Calculations on vanadium (V, which isn't a vacancy) on Si's site in 3C-SiC in F-43m (3C polytype, charge -1, spin 1, about Td symmetry) with PBEsol on HSE06 geometries (remark: not a gapped ground state in this method) yield a N↑ − N↓ summed over all C atoms of 0.17 electrons, a N↑ − N↓ summed over all Si atoms of 0.66 electrons and a N↑ − N↓ summed over all V atoms of 1.17 electrons.